Relaxed structures from a DFT study of these cases:
- an N vacancy with added OH near the interface of Si3N4 on the polar faces of GaN
- an N vacancy near the interface of Si3N4 on the polar faces of GaN

They can include metastable forms and reference structures, such as a clean host or a free molecule. Learned potentials proposed many of the starting structures, and made any amorphous part.

A periodic cell (Ga75H22N145OSi50, charge +2), relaxed in r2SCAN:
293
Lattice="11.4786 0 0 -0.4415 11.4701 0 -0.2932 -0.2245 23.9293" pbc="T T T"
H 7.262 10.283 0.025
N 10.165 1.228 0.448
N 0.036 6.628 0.546
N 9.187 4.402 0.69
N 1.691 0.429 0.836
N 6.998 1.962 0.795
N 3.845 2.711 0.846
N 0.767 3.564 0.841
N 6.137 4.977 0.773
N 2.172 8.853 0.836
N 10.545 9.632 0.789
N 4.307 11.088 0.784
N 3.061 5.771 0.865
N 8.31 7.35 0.934
N 5.27 8.074 0.899
N 7.424 10.397 1.014
Ga 8.739 2.496 1.261
Ga 9.239 10.965 1.325
Ga 6.537 0.268 1.45
Ga 0.411 1.675 1.364
Ga 5.699 3.165 1.417
Ga 10.954 4.87 1.428
Ga 4.754 6.258 1.422
Ga 1.791 7.026 1.371
Ga 10.139 7.838 1.357
Ga 0.848 10.18 1.39
Ga 3.375 0.897 1.461
Ga 2.589 4.083 1.474
Ga 7.851 5.557 1.47
Ga 3.922 9.333 1.495
Ga 7.003 8.608 1.567
N 0.362 1.734 3.341
N 8.802 2.497 3.274
N 10.973 4.824 3.347
N 10.113 7.838 3.318
N 9.227 10.93 3.303
N 6.54 0.189 3.403
N 3.478 0.941 3.409
N 5.66 3.252 3.375
N 2.575 3.994 3.415
N 7.882 5.54 3.389
N 4.82 6.308 3.391
N 1.698 7.081 3.358
N 3.915 9.356 3.415
N 0.821 10.117 3.366
N 7.009 8.603 3.471
Ga 1.687 0.443 3.989
Ga 10.098 1.229 3.992
Ga 7.019 1.988 3.961
Ga 3.907 2.726 4.03
Ga 0.808 3.5 4.001
Ga 9.217 4.258 3.987
Ga 6.108 5.021 4.023
Ga 3.029 5.798 3.985
Ga -0.046 6.593 4.021
Ga 8.358 7.325 4.02
Ga 2.128 8.855 4.021
Ga 10.538 9.638 3.977
Ga 7.462 10.419 4.006
Ga 5.233 8.075 4.057
Ga 4.349 11.15 4.053
N 7.016 1.978 5.936
N 9.222 4.261 5.944
N 10.537 9.633 5.943
N 1.694 0.447 5.967
N 10.1 1.212 5.96
N 3.908 2.731 5.985
N 0.814 3.497 5.963
N 6.123 5.021 5.969
N 3.027 5.793 5.954
N -0.06 6.568 5.975
N 8.352 7.329 5.966
N 5.231 8.084 5.995
N 2.137 8.864 5.976
N 7.46 10.402 5.962
N 4.348 11.149 6
Ga 6.564 0.199 6.589
Ga 3.453 0.953 6.618
Ga 0.384 1.717 6.623
Ga 8.771 2.478 6.587
Ga 5.68 3.231 6.588
Ga 2.583 4.01 6.595
Ga 10.985 4.773 6.592
Ga 7.892 5.537 6.564
Ga 4.79 6.287 6.593
Ga 1.72 7.074 6.588
Ga 10.111 7.864 6.597
Ga 7.01 8.611 6.565
Ga 3.902 9.362 6.606
Ga 0.817 10.142 6.613
Ga 9.222 10.9 6.601
N 8.77 2.478 8.549
N 5.674 3.223 8.549
N 7.891 5.545 8.515
N 4.794 6.272 8.547
N 1.725 7.074 8.542
N 7.004 8.604 8.516
N 6.552 0.184 8.554
N 3.455 0.952 8.585
N 0.393 1.707 8.608
N 2.582 4.003 8.564
N 10.997 4.77 8.562
N 10.119 7.884 8.567
N 3.901 9.347 8.555
N 0.828 10.139 8.599
N 9.222 10.893 8.568
Ga 9.209 4.274 9.134
Ga 6.132 5.003 9.146
Ga -0.039 6.577 9.12
Ga 8.335 7.336 9.101
Ga 5.24 8.066 9.123
Ga 10.09 1.204 9.205
Ga 7.002 1.963 9.18
Ga 3.905 2.736 9.204
Ga 0.843 3.489 9.233
Ga 3.023 5.783 9.187
Ga 2.145 8.847 9.207
Ga 7.444 10.382 9.16
Ga 4.333 11.131 9.171
Ga 1.718 0.434 9.277
Ga 10.555 9.672 9.255
N 8.357 7.354 11.05
N 9.203 4.306 11.083
N 6.149 4.975 11.112
N 3.013 5.784 11.144
N -0.046 6.602 11.077
N 5.25 8.027 11.067
N 7.418 10.364 11.111
N 4.295 11.083 11.127
N 10.068 1.191 11.152
N 6.999 1.947 11.152
N 3.9 2.744 11.174
N 2.158 8.817 11.178
N 1.736 0.419 11.291
N 0.835 3.498 11.253
N 10.57 9.702 11.327
Ga 10.974 4.825 11.615
Ga 10.11 7.878 11.594
Ga 6.506 0.14 11.714
Ga 8.774 2.498 11.717
Ga 7.871 5.598 11.693
Ga 4.803 6.242 11.695
Ga 6.993 8.583 11.671
Ga 3.947 9.27 11.726
Ga 3.52 0.955 11.841
Ga 5.676 3.204 11.757
Ga 1.701 7.039 11.795
Ga 0.343 1.679 11.859
Ga 2.611 4.035 11.912
Ga 9.098 10.93 11.887
Ga 0.943 10.093 11.973
H 0.192 1.511 13.409
H 3.922 1.151 13.468
N 8.923 2.981 13.549
N 6.194 0.041 13.56
N 10.817 5.213 13.613
N 5.028 6.108 13.598
O 10.016 7.743 13.637
N 6.998 8.271 13.564
N 8.137 5.814 13.652
N 1.401 7.15 13.735
N 4.081 8.687 13.735
N 5.559 3.15 13.846
N 2.944 4.295 13.79
N 8.62 11.102 13.788
H 6.532 3.399 14.043
H 0.018 4.536 14.006
Si 9.193 4.595 14.007
N 1.586 9.806 13.959
H 4.293 9.625 14.113
H 9.773 0.251 14.159
Si 8.366 7.435 14.161
Si 5.511 7.617 14.183
Si 4.555 4.657 14.34
Si -0.158 6.798 14.29
H 0.449 2.639 14.435
Si 5.522 1.313 14.515
Si 2.425 8.339 14.483
Si 7.1 11.278 14.593
Si 8.644 2.339 15.11
N 0.561 3.388 15.131
H 9.883 10.259 15.226
N 7.255 1.449 15.322
Si 2.19 3.916 15.258
Si 0.972 10.584 15.263
N 1.491 0.783 15.546
N 9.094 4.069 15.704
N 10.712 10.594 15.722
N 3.347 2.732 15.839
N 8.523 7.952 15.816
N 4.641 0.45 15.891
N 5.741 7.679 15.891
N 6.637 10.249 15.898
N 10.101 1.824 15.965
N -0.409 6.79 16.003
N 4.699 4.829 16.074
Si 10.707 3.419 16.209
N 2.835 8.037 16.164
Si -0.102 0.808 16.339
Si 3.024 1.176 16.3
H 8.672 4.671 16.406
N 1.945 5.266 16.384
Si 7.06 8.666 16.418
Si 9.796 7.585 16.915
Si 4.418 7.926 16.895
N 1.329 10.023 16.901
Si 5.3 10.884 16.898
Si 4.521 3.341 16.976
H 6.378 2.027 17.055
Si 3.447 5.404 17.198
Si 0.511 5.774 17.162
Si -0.279 10.175 17.411
N 4.284 9.579 17.513
N 11.055 4.253 17.598
Si 2.562 9.158 17.618
N 5.671 2.356 17.714
H 6.821 6.034 17.821
N 2.588 1.363 17.934
N -0.121 0.304 18.024
N 10.308 8.913 17.952
N 9.391 6.43 18.081
N 4.081 6.702 18.091
N 7.111 8.786 18.135
N 6.855 0.139 18.172
N 3.48 4.009 18.185
H 2.143 0.596 18.413
N 0.603 6.766 18.58
Si 7.921 5.992 18.802
H 8.677 2.15 18.901
Si 2.675 2.741 18.948
Si 7.37 10.378 18.881
N 9.671 2.208 19.099
Si 10.057 3.891 19.073
Si 5.896 1.278 19.157
N 8.354 4.42 19.33
N 2.117 8.853 19.33
Si 10.568 6.518 19.377
Si 10.369 0.685 19.457
N 8.982 10.681 19.501
Si 6.508 8.136 19.711
Si 10.091 9.295 19.674
Si 4.288 6.279 19.827
N 4.97 -0.07 19.945
N 1.294 3.029 19.962
Si 1.611 7.271 19.95
N 3.825 2.297 20.113
N 10.939 4.984 20.066
N 5.43 4.899 20.157
N 7.495 6.863 20.24
N 2.569 5.862 20.259
N 9.889 7.765 20.32
N 4.9 7.929 20.258
N 6.645 9.761 20.311
N 6.408 2.475 20.362
Si 7.112 4.043 20.448
N 2.145 0.32 20.503
Si 1.132 4.654 20.625
N -0.024 9.892 20.579
Si 1.729 10.065 20.592
Si 3.78 0.738 20.805
Si 4.899 3.368 20.764
Si 4.782 9.739 20.807
N 10.998 0.926 21.147
Si 1.136 1.598 21.067
H -0.378 10.705 21.105
Si 8.689 7.365 21.484
H 0.162 8.229 21.519
N 0.702 7.366 21.552
N 3.14 9.875 21.677
Si 7.259 10.1 21.921
N 8.365 0.29 22.142
N 7.367 4.306 22.176
N 0.775 4.83 22.323
N 8.208 8.751 22.311
N 4.52 3.637 22.416
N 9.549 6.022 22.36
N 5.531 10.148 22.399
H 7.566 0.827 22.505
N 4.082 0.938 22.475
Si 9.804 1.256 22.527
N 1.684 2.305 22.538
N 10.126 3.031 22.518
H 5.497 6.116 22.566
Si -0.161 6.237 22.662
Si 8.972 4.391 22.848
Si 5.789 4.722 22.959
Si 4.055 10.827 22.97
Si 3.436 2.404 23.059
Si 0.386 3.352 23.052
H 1.937 8.626 23.743
H 10.182 9.393 23.697
H 5.016 7.899 23.809
H 7.959 7.27 23.853

A periodic cell (Ga75H22N145OSi50, charge +1, net moment 1 μB), relaxed in r2SCAN:
293
Lattice="11.4786 0 0 -0.4415 11.4701 0 -0.2932 -0.2245 23.9293" pbc="T T T"
H 7.223 10.317 0.025
N 10.157 1.234 0.447
N 0.029 6.63 0.55
N 9.18 4.405 0.691
N 1.684 0.435 0.842
N 6.988 1.969 0.802
N 3.836 2.716 0.849
N 0.76 3.567 0.843
N 6.127 4.982 0.773
N 2.165 8.859 0.829
N 10.534 9.637 0.782
N 4.299 11.095 0.79
N 3.056 5.775 0.865
N 8.297 7.355 0.928
N 5.256 8.08 0.892
N 7.41 10.409 1.012
Ga 8.732 2.501 1.255
Ga 10.128 7.841 1.344
Ga 9.226 10.974 1.312
Ga 0.4 1.679 1.36
Ga 5.688 3.174 1.416
Ga 10.946 4.872 1.422
Ga 4.748 6.264 1.418
Ga 1.785 7.031 1.36
Ga 0.838 10.184 1.381
Ga 6.523 0.279 1.455
Ga 3.369 0.903 1.46
Ga 2.58 4.087 1.471
Ga 7.841 5.559 1.461
Ga 6.99 8.618 1.549
Ga 3.913 9.341 1.494
N 0.352 1.741 3.337
N 8.79 2.505 3.274
N 10.963 4.826 3.34
N 1.695 7.09 3.345
N 10.1 7.843 3.308
N 9.213 10.939 3.294
N 6.526 0.201 3.407
N 3.47 0.949 3.411
N 5.649 3.26 3.377
N 2.567 4.004 3.415
N 7.868 5.544 3.38
N 4.811 6.319 3.39
N 3.906 9.367 3.415
N 0.812 10.123 3.358
N 6.992 8.615 3.454
Ga 1.677 0.452 3.982
Ga 10.088 1.239 3.984
Ga 7.008 1.998 3.964
Ga 3.896 2.735 4.032
Ga 0.8 3.507 3.999
Ga 9.206 4.267 3.983
Ga 6.096 5.03 4.022
Ga 3.022 5.808 3.984
Ga -0.048 6.595 3.995
Ga 8.335 7.333 3.996
Ga 2.12 8.861 4.013
Ga 10.526 9.647 3.958
Ga 7.447 10.427 3.996
Ga 5.224 8.086 4.059
Ga 4.339 11.159 4.061
N 7.004 1.987 5.94
N 9.211 4.274 5.94
N -0.054 6.566 5.94
N 8.317 7.337 5.935
N 10.521 9.64 5.923
N 1.684 0.459 5.959
N 10.091 1.227 5.952
N 3.897 2.742 5.987
N 0.808 3.505 5.959
N 6.107 5.031 5.968
N 3.019 5.807 5.954
N 5.221 8.099 5.999
N 2.13 8.873 5.965
N 7.443 10.413 5.951
N 4.338 11.161 6.009
Ga 10.09 7.844 6.517
Ga 6.556 0.209 6.603
Ga 3.44 0.966 6.625
Ga 0.376 1.728 6.624
Ga 8.761 2.49 6.588
Ga 5.668 3.243 6.594
Ga 2.574 4.026 6.6
Ga 10.979 4.783 6.584
Ga 7.876 5.55 6.558
Ga 4.78 6.302 6.601
Ga 1.711 7.088 6.589
Ga 6.998 8.628 6.573
Ga 3.888 9.373 6.617
Ga 0.809 10.15 6.588
Ga 9.204 10.914 6.575
N 10.083 7.813 8.446
N 8.763 2.49 8.549
N 10.995 4.782 8.547
N 7.87 5.558 8.505
N 1.715 7.101 8.543
N 6.997 8.637 8.529
N 9.207 10.907 8.541
N 6.551 0.195 8.573
N 3.436 0.968 8.588
N 0.387 1.724 8.607
N 5.663 3.239 8.551
N 2.576 4.028 8.565
N 4.785 6.298 8.555
N 3.882 9.364 8.566
N 0.808 10.146 8.57
Ga 9.205 4.298 9.119
Ga -0.051 6.59 9.111
Ga 8.322 7.347 9.097
Ga 5.231 8.093 9.14
Ga 10.512 9.588 9.108
Ga 10.089 1.211 9.199
Ga 6.992 1.984 9.189
Ga 3.893 2.757 9.215
Ga 0.836 3.511 9.239
Ga 6.12 5.02 9.155
Ga 3.011 5.811 9.201
Ga 2.12 8.876 9.234
Ga 7.454 10.407 9.203
Ga 4.318 11.15 9.178
Ga 1.695 0.434 9.286
N 8.38 7.425 11.043
N 10.07 1.249 11.147
N 9.206 4.363 11.053
N 6.155 5.016 11.112
N -0.066 6.696 11.061
N 5.258 8.071 11.084
N 4.286 11.115 11.122
N 6.997 1.983 11.164
N 3.9 2.791 11.175
N 0.827 3.56 11.242
N 3.002 5.837 11.156
N 2.127 8.885 11.211
N 7.463 10.425 11.19
N 1.724 0.45 11.28
Ga 10.139 8.074 11.517
Ga 10.961 4.904 11.637
Ga 6.479 0.181 11.729
Ga 8.776 2.586 11.694
Ga 7.89 5.648 11.701
Ga 4.803 6.274 11.71
Ga 7.008 8.618 11.706
Ga 5.675 3.246 11.779
Ga 1.679 7.093 11.818
Ga 3.942 9.304 11.753
Ga 3.507 1.002 11.858
Ga 0.356 1.74 11.861
Ga 2.604 4.08 11.931
Ga 9.083 11.106 12.025
Ga 1.03 10.191 12.161
N 10.553 9.837 12.328
H 10.487 9.637 13.33
H 0.212 1.546 13.398
H 3.787 1.156 13.451
N 6.096 0.025 13.563
N 8.946 2.953 13.554
N 10.807 5.195 13.585
N 8.098 5.766 13.63
N 5.022 6.113 13.607
N 7.009 8.27 13.594
N 1.372 7.189 13.749
O 9.976 7.659 13.694
N 2.943 4.303 13.809
N 4.081 8.683 13.754
N 5.567 3.159 13.863
N 8.993 0.047 14.001
H -0.008 4.509 13.993
N 1.669 9.857 14.039
H 6.538 3.398 14.098
Si 9.16 4.559 14.086
H 4.279 9.624 14.133
Si 8.357 7.367 14.187
Si 5.503 7.616 14.206
Si -0.179 6.764 14.309
Si 4.553 4.664 14.364
H 0.452 2.655 14.467
Si 2.418 8.351 14.521
H 9.295 11.029 14.549
Si 5.553 1.354 14.583
Si 6.928 11.226 14.662
Si 8.804 1.755 14.755
N 0.55 3.406 15.156
N 7.217 1.42 15.309
Si 2.177 3.91 15.278
Si 0.94 10.615 15.311
N 1.515 0.823 15.532
N 10.695 10.625 15.684
N 9.213 4.327 15.751
N 8.489 7.882 15.848
N 4.641 0.456 15.922
N 10.091 1.839 15.929
N 3.375 2.743 15.851
N 5.711 7.655 15.915
N 6.582 10.187 15.939
N -0.39 6.782 16.029
N 4.707 4.841 16.095
Si 10.623 3.457 16.192
N 2.819 8.031 16.194
Si -0.112 0.799 16.297
Si 3.019 1.188 16.304
H 9.029 5.099 16.379
N 1.95 5.26 16.405
Si 7.045 8.607 16.454
Si 9.808 7.585 16.923
Si 4.393 7.923 16.923
N 1.305 10.032 16.939
Si 5.263 10.871 16.944
Si 4.541 3.349 16.995
H 6.418 2.065 17.077
Si 3.447 5.4 17.214
Si 0.505 5.742 17.183
Si -0.354 10.193 17.323
N 4.257 9.571 17.549
N 11.075 4.209 17.629
Si 2.525 9.159 17.64
N 5.691 2.363 17.734
H 6.814 6.04 17.842
N 2.585 1.363 17.944
N -0.152 0.311 18.011
N 10.304 8.912 17.952
N 9.395 6.429 18.096
N 4.074 6.696 18.117
N 6.853 0.123 18.186
N 3.49 4.006 18.204
N 7.098 8.768 18.161
H 2.051 0.617 18.362
N 0.605 6.749 18.602
H 8.734 2.137 18.682
Si 7.924 5.984 18.808
Si 7.372 10.364 18.896
Si 2.671 2.737 18.953
N 9.645 2.201 19.129
Si 10.061 3.88 19.073
Si 5.908 1.277 19.168
N 8.356 4.421 19.347
Si 10.361 0.682 19.436
Si 10.566 6.508 19.389
N 2.114 8.841 19.36
N 8.98 10.668 19.514
Si 6.505 8.124 19.733
Si 10.108 9.293 19.663
Si 4.282 6.272 19.844
N 4.974 -0.07 19.96
N 1.297 3.026 19.977
Si 1.607 7.263 19.966
N 3.819 2.298 20.127
N 10.93 4.975 20.088
N 5.43 4.897 20.176
N 2.567 5.855 20.284
N 7.499 6.857 20.256
N 9.897 7.766 20.328
N 4.897 7.921 20.285
N 6.64 9.752 20.327
N 6.403 2.47 20.384
N 2.142 0.317 20.517
Si 7.116 4.033 20.451
Si 1.127 4.65 20.63
N -0.027 9.887 20.607
Si 1.72 10.062 20.603
Si 3.775 0.739 20.807
Si 4.898 3.365 20.771
Si 4.78 9.734 20.819
N 10.989 0.932 21.145
Si 1.13 1.594 21.067
H -0.387 10.702 21.122
Si 8.693 7.368 21.484
H 0.164 8.231 21.536
N 0.702 7.365 21.575
N 3.138 9.875 21.692
Si 7.26 10.094 21.929
N 8.362 0.286 22.15
N 7.362 4.302 22.185
N 0.773 4.829 22.335
N 8.205 8.745 22.328
N 4.513 3.639 22.425
N 9.545 6.024 22.371
N 5.53 10.147 22.415
H 7.56 0.827 22.498
N 4.079 0.94 22.482
Si 9.8 1.258 22.51
N 1.675 2.299 22.547
N 10.12 3.033 22.524
H 5.499 6.122 22.572
Si -0.165 6.235 22.662
Si 8.968 4.394 22.846
Si 5.784 4.724 22.954
Si 4.051 10.829 22.971
Si 3.427 2.406 23.058
Si 0.379 3.35 23.052
H 1.935 8.635 23.737
H 10.17 9.397 23.69
H 7.949 7.28 23.846
H 4.994 7.906 23.801

A periodic cell (Ga75H22N145OSi50, charge +1, net moment 1 μB), relaxed in r2SCAN:
293
Lattice="11.4786 0 0 -0.4415 11.4701 0 -0.2932 -0.2245 23.9293" pbc="T T T"
H 7.23 10.296 0.025
N 10.156 1.237 0.446
N 0.027 6.636 0.55
N 9.18 4.41 0.69
N 1.681 0.436 0.838
N 6.989 1.968 0.796
N 3.837 2.719 0.847
N 0.758 3.572 0.845
N 6.131 4.985 0.772
N 2.163 8.859 0.833
N 10.534 9.638 0.785
N 4.299 11.095 0.786
N 3.054 5.778 0.865
N 8.3 7.358 0.932
N 5.261 8.08 0.896
N 7.411 10.404 1.012
Ga 8.732 2.503 1.256
Ga 9.226 10.973 1.316
Ga 0.4 1.681 1.362
Ga 5.69 3.174 1.415
Ga 10.945 4.878 1.428
Ga 4.747 6.264 1.419
Ga 1.781 7.032 1.369
Ga 10.129 7.844 1.355
Ga 0.836 10.186 1.386
Ga 6.526 0.277 1.452
Ga 3.367 0.905 1.457
Ga 2.58 4.09 1.472
Ga 7.844 5.564 1.47
Ga 3.913 9.34 1.492
Ga 6.993 8.615 1.564
N 0.348 1.74 3.338
N 8.79 2.505 3.271
N 10.96 4.832 3.346
N 10.099 7.844 3.317
N 9.212 10.936 3.296
N 6.528 0.196 3.404
N 3.467 0.947 3.406
N 5.649 3.259 3.373
N 2.564 4.001 3.412
N 7.87 5.548 3.388
N 4.809 6.314 3.388
N 1.685 7.086 3.354
N 3.904 9.362 3.411
N 0.807 10.121 3.361
N 6.996 8.61 3.468
Ga 1.675 0.449 3.985
Ga 10.082 1.234 3.987
Ga 7.007 1.995 3.96
Ga 3.895 2.731 4.028
Ga 0.796 3.508 3.997
Ga 9.205 4.264 3.987
Ga 6.096 5.027 4.022
Ga 3.018 5.804 3.984
Ga -0.058 6.6 4.02
Ga 8.345 7.332 4.022
Ga 2.116 8.859 4.015
Ga 10.522 9.645 3.972
Ga 7.449 10.425 4.006
Ga 5.222 8.081 4.058
Ga 4.337 11.155 4.052
N 7.001 1.984 5.932
N 9.207 4.267 5.942
N 10.514 9.638 5.937
N 1.677 0.451 5.96
N 10.079 1.215 5.953
N 3.894 2.735 5.981
N 0.799 3.506 5.954
N 6.108 5.026 5.967
N 3.015 5.798 5.95
N -0.074 6.574 5.972
N 8.335 7.334 5.968
N 5.218 8.089 5.995
N 2.124 8.865 5.966
N 7.444 10.407 5.962
N 4.334 11.153 5.997
Ga 6.55 0.206 6.59
Ga 3.438 0.957 6.616
Ga 0.363 1.727 6.609
Ga 8.755 2.484 6.588
Ga 5.666 3.236 6.589
Ga 2.568 4.015 6.594
Ga 10.97 4.779 6.593
Ga 7.876 5.541 6.566
Ga 4.776 6.292 6.595
Ga 1.708 7.078 6.589
Ga 10.094 7.869 6.598
Ga 6.994 8.618 6.573
Ga 3.886 9.367 6.606
Ga 0.8 10.139 6.599
Ga 9.204 10.905 6.607
N 8.751 2.486 8.548
N 5.66 3.227 8.544
N 7.871 5.547 8.515
N 4.779 6.276 8.548
N 1.712 7.075 8.54
N 6.986 8.613 8.526
N 6.538 0.194 8.552
N 3.433 0.95 8.58
N 0.362 1.722 8.583
N 2.567 4.006 8.558
N 10.981 4.776 8.56
N 10.098 7.886 8.565
N 3.883 9.351 8.552
N 0.804 10.124 8.571
N 9.199 10.897 8.579
Ga 9.194 4.28 9.139
Ga -0.053 6.583 9.121
Ga 8.317 7.337 9.104
Ga 5.217 8.071 9.128
Ga 1.673 0.428 9.235
Ga 10.071 1.215 9.204
Ga 6.985 1.972 9.191
Ga 3.891 2.738 9.204
Ga 0.829 3.492 9.233
Ga 6.113 5.003 9.154
Ga 3.008 5.783 9.193
Ga 2.126 8.852 9.208
Ga 7.416 10.394 9.177
Ga 4.321 11.134 9.175
Ga 10.539 9.671 9.255
N 9.193 4.314 11.086
N 6.13 4.976 11.116
N 2.999 5.784 11.148
N -0.058 6.611 11.072
N 8.336 7.35 11.05
N 5.23 8.031 11.072
N 7.39 10.383 11.145
N 4.29 11.086 11.131
N 1.641 0.395 11.203
N 10.04 1.208 11.16
N 6.991 1.961 11.159
N 3.891 2.737 11.166
N 0.827 3.502 11.248
N 2.139 8.822 11.176
N 10.543 9.695 11.337
Ga 10.971 4.832 11.617
Ga 10.088 7.87 11.603
Ga 8.757 2.519 11.741
Ga 7.851 5.592 11.701
Ga 4.788 6.245 11.705
Ga 6.973 8.576 11.663
Ga 3.925 9.281 11.734
Ga 6.47 0.175 11.762
Ga 3.414 0.93 11.784
Ga 5.659 3.202 11.784
Ga 1.69 7.044 11.8
Ga 9.104 10.949 11.833
Ga 0.331 1.684 11.861
Ga 2.613 4.026 11.922
Ga 0.93 10.099 11.999
H 0.197 1.511 13.404
N 6.163 0.205 13.625
H 3.789 1.225 13.616
N 8.986 2.969 13.569
N 10.831 5.233 13.597
N 5.04 6.134 13.604
O 9.991 7.734 13.642
N 7.009 8.26 13.566
N 8.13 5.781 13.655
N 1.4 7.161 13.736
N 4.074 8.711 13.743
N 5.555 3.157 13.845
N 3.005 4.299 13.79
H 8.158 9.871 13.783
N 8.473 10.852 13.849
H 0.038 4.558 13.999
Si 9.224 4.589 14.008
N 1.56 9.818 13.97
H 6.541 3.242 14.099
H 4.275 9.643 14.137
Si 8.354 7.386 14.181
Si 5.499 7.64 14.197
Si 4.615 4.666 14.343
Si -0.159 6.811 14.292
Si 5.088 1.287 14.437
H 0.512 2.661 14.446
Si 2.404 8.366 14.495
H 9.284 10.801 14.503
Si 7.428 -0.02 14.746
N 0.625 3.453 15.09
Si 8.778 2.364 15.169
Si 2.25 3.936 15.253
Si 0.904 10.6 15.27
N 1.513 0.809 15.534
N 7.473 1.475 15.525
N 9.197 4.116 15.706
N 10.676 10.628 15.701
N 8.493 7.931 15.825
N 3.385 2.716 15.852
N 5.721 7.688 15.902
N 6.553 10.25 15.906
N 4.579 0.401 15.96
N 10.225 1.897 16.003
N -0.401 6.803 16.006
N 4.73 4.822 16.084
Si 10.813 3.465 16.214
N 2.827 8.05 16.17
Si -0.087 0.772 16.325
Si 2.986 1.172 16.345
H 8.779 4.721 16.408
N 1.983 5.286 16.386
Si 7.039 8.679 16.425
Si 9.792 7.599 16.914
Si 4.398 7.932 16.912
N 1.306 10.02 16.907
Si 5.252 10.865 16.947
H 6.393 2.002 17.042
Si 4.554 3.331 16.987
Si 3.48 5.398 17.205
Si 0.546 5.804 17.166
Si -0.343 10.176 17.326
N -0.36 4.283 17.619
Si 2.53 9.167 17.628
N 4.263 9.558 17.57
N 5.691 2.334 17.718
H 6.824 6.037 17.826
N -0.124 0.286 18.036
N 2.534 1.388 17.964
N 10.3 8.909 17.956
N 9.397 6.428 18.076
N 4.091 6.698 18.102
N 7.108 8.787 18.142
N 6.848 0.117 18.196
N 3.503 4.004 18.19
H 1.983 0.658 18.39
N 0.615 6.783 18.59
H 8.752 2.152 18.713
Si 7.928 5.995 18.801
Si 7.377 10.373 18.895
Si 2.668 2.76 18.964
N 9.687 2.219 19.109
Si 10.08 3.901 19.076
Si 5.917 1.273 19.163
N 8.364 4.424 19.33
Si 10.379 0.684 19.442
Si 10.572 6.53 19.37
N 2.113 8.859 19.354
N 8.982 10.681 19.518
Si 6.505 8.135 19.715
Si 10.107 9.305 19.667
Si 4.289 6.282 19.835
N 4.97 -0.058 19.958
N 1.288 3.047 19.979
Si 1.613 7.283 19.967
N 3.81 2.314 20.135
N 10.94 5.002 20.078
N 5.434 4.903 20.166
N 7.499 6.865 20.241
N 2.57 5.869 20.274
N 9.894 7.773 20.319
N 4.899 7.928 20.274
N 6.642 9.756 20.322
N 6.405 2.478 20.37
Si 7.12 4.04 20.444
N 2.14 0.328 20.523
Si 1.131 4.669 20.636
N -0.027 9.891 20.615
Si 1.721 10.074 20.603
Si 3.774 0.75 20.808
Si 4.902 3.372 20.769
Si 4.78 9.743 20.813
N 10.992 0.939 21.15
Si 1.13 1.607 21.074
H -0.386 10.705 21.134
Si 8.693 7.373 21.48
H 0.167 8.242 21.532
N 0.703 7.374 21.569
N 3.138 9.881 21.688
Si 7.26 10.1 21.925
N 8.362 0.291 22.149
N 7.367 4.308 22.176
N 0.772 4.84 22.335
N 8.207 8.75 22.32
N 4.521 3.645 22.423
N 9.546 6.03 22.365
N 5.53 10.154 22.408
H 7.564 0.825 22.516
N 4.081 0.947 22.481
Si 9.801 1.263 22.516
N 1.679 2.314 22.547
N 10.123 3.04 22.522
H 5.503 6.125 22.568
Si -0.166 6.246 22.665
Si 8.97 4.399 22.847
Si 5.79 4.729 22.956
Si 4.052 10.834 22.97
Si 3.432 2.413 23.058
Si 0.38 3.36 23.055
H 1.928 8.632 23.74
H 10.169 9.395 23.693
H 5.007 7.907 23.805
H 7.951 7.282 23.851
